Calculated properties

When a free-standing (110) film of 16 cation layers cut from monoclinic (P21/c) Hf0.5Zr0.5O2 (Hf and Zr in alternate planes, bare) is calculated with r2SCAN+rVV10 (remark: not checked against measurements), the effective coordination number (ECoN) of cation layer 1 from the higher-vacuum-level surface is 5.3, the effective coordination number (ECoN) of cation layer 2 from the higher-vacuum-level surface is 6.5, the effective coordination number (ECoN) of cation layer 3 from the higher-vacuum-level surface is 6.7, the effective coordination number (ECoN) of cation layer 4 from the higher-vacuum-level surface is 6.7, the effective coordination number (ECoN) of cation layer 5 from the higher-vacuum-level surface is 6.8 and the effective coordination number (ECoN) of cation layer 6 from the higher-vacuum-level surface is 6.7.
We ran r2SCAN+rVV10 on a free-standing HfO<sub>2</sub> slab (parent phase: polar orthorhombic Pca21, orientation: (101), cation layers: 10) (polar axis along c, clean surfaces) (remark: not checked against measurements; it may have no barrier to the lower form; only metastable) and found that its layer-resolved ECoN, cation layer 1 from the positive (P+) polar surface is 4.6, its layer-resolved ECoN, cation layer 2 from the positive (P+) polar surface is 6.6, its layer-resolved ECoN, cation layer 3 from the positive (P+) polar surface is 6.7, its layer-resolved ECoN, cation layer 4 from the positive (P+) polar surface is 6.7, its layer-resolved ECoN, cation layer 5 from the positive (P+) polar surface is 6.6 and its layer-resolved ECoN, cation layer 6 from the positive (P+) polar surface is 6.5.
When a free-standing (001) nanosheet of β-Ga<sub>2</sub>O<sub>3</sub> (C2/m) containing 6 layers of cations (Miller indices referred to a 12.2 × 3.0 × 5.8 Å cell, under +2% biaxial strain, clean surfaces) is calculated with r2SCAN+rVV10 (remark: not checked against measurements), the mean effective coordination number CN_eff for cation plane 1 from the top surface and its counterpart from the bottom surface is 3.7, the mean effective coordination number CN_eff for cation plane 2 from the top surface and its counterpart from the bottom surface is 4.5 and the mean effective coordination number CN_eff for cation plane 3 from the top surface and its counterpart from the bottom surface is 4.9.
We ran r2SCAN+rVV10 on a free-standing (110) film of 6 cation layers cut from tetragonal (P42/nmc) ZrO2 (indexed on a 3.6 × 3.6 × 5.2 Å cell, at +1.5% biaxial strain, bare, held to its symmetry) (remark: not checked against measurements; keeps its phase only while its symmetry is held) and found that its mean effective coordination number CN_eff for cation plane 1 from the top surface and its counterpart from the bottom surface is 4.9, its mean effective coordination number CN_eff for cation plane 2 from the top surface and its counterpart from the bottom surface is 6.1 and its mean effective coordination number CN_eff for cation plane 3 from the top surface and its counterpart from the bottom surface is 6.1.